Calculated properties

| crystal | symmetry | system | method | remark | result |
|---|---|---|---|---|---|
| ScV2B6 | P6/mmm | neutral V vacancy, 27-atom cell | HSEsol | - | DOS near E$_{F}$ (about ±0.4 eV) 0.174 states/eV per atom |
| (11$\bar{2}$0)-oriented Cd$_{2}$ZnSe$_{3}$ surface | P3m1 | slab thickness = 6.3 Å | DFT (r2SCAN) | - | surface formation energy 0.38 J m-2 |
| YRhAu$_{2}$ | I$\bar{4}$m2 | - | r2SCAN+D3(BJ) | - | DOS near E$_{F}$ (about ±0.4 eV) 0.393 states/eV per atom |
| InAl$_{2}$N$_{2}$As | Cm | S$_{N}$ (site 1 of 4), substitution level 1/12 | HSE03 | - | DOS near E$_{F}$ (about ±0.4 eV) 0.071 states/eV per atom |
| (110)-oriented Mn$_{3}$Fe$_{4}$ surface | C2/m | slab thickness = 7.6 Å | hybrid DFT (HSE06) | - | calculated band gap 0.00 eV |
| InAl$_{3}$N$_{4}$ | Amm2 | neutral Vac$_{Al}$ (site 1 of 2), 32 atoms per supercell | DFT (r2SCAN) | - | net spin magnetization integrated over the cell 3 μB; largest local magnetic moment (spin contribution) 0.594 μB |
| AuCu$_{2}$AlS$_{4}$ | I$\bar{4}$2m | Cd$_{Al}$, substitution level 1/4 | r2SCAN+SOC | doubtful: it includes the strain energy of another functional's geometry | energy of substitution 2.15 eV |
| AuGaSe$_{2}$ | P4$_{2}$/m | - | DFT (PBEsol) | - | lowest Γ-point phonon frequency excluding acoustic modes (imaginary reported as negative) 41.60 cm^-1 |